Simulation summary

* rhombohedral NiAl3 [R-3m], -0.75% isotropic strain within the (0001) plane: EAM (force field) atomic volume 14.0 A^3/atom
* hexagonal InTe [P6_3/mmc], at the lattice parameters of InSe: LDA lowest optical phonon frequency at Γ (imaginary shown as negative) 19.50 cm^-1
* Cr2IBr5, sheet: PBEsol (remark: doubtful) valence band maximum below the vacuum level 6.05 eV
* tetragonal KInSn2O6 [P4/mmm]: MACE-MPA-0 (machine-learned potential) E_f -1.52 eV/atom
* tetragonal Zn3SSe2 [I-4m2], [001] axis strained uniaxially by -2%: PBEsol lattice parameter a 3.952 Å, lattice parameter c 16.29 Å, theoretical density 5.041 g cm⁻³, mean nearest-neighbor separation 2.384 Å, smallest first-neighbour distance of sulfur 2.343 Å, maximum first-shell bond length around sulfur 2.343 Å
* monoclinic Mg4GeSnO8 [P2/m]: LDA+U harmonic mean of the directional hole effective masses 1.707 m_0
* orthorhombic CaPbHf2O6 [Pmm2]: PBE0@PBE computed Eg (direct) 5.396 eV
* monoclinic Hf2SiN4 [Cc]: MACE-MPA-0 (machine-learned potential) atomic volume 11.7 A^3/atom
* tetragonal SnHfO4 [I4_1md]: SevenNet-0 (machine-learned potential) E_f -2.61 eV/atom
* cubic CsSnBr3 [Pm-3m]: r2SCAN harmonic mean of the directional hole effective masses 0.064 m_0
* ilmenite-type MnSnO3 [R-3], +1.5% shear strain between [11-20] and [0001]: PBEsol (remark: not the ground state) net spin moment 1.00 Bohr magnetons per atom
* orthorhombic W3TaGeSi7 [Imm2]: SevenNet-0 (machine-learned potential) lowest optical phonon frequency at Γ (imaginary shown as negative) 74.83 cm^-1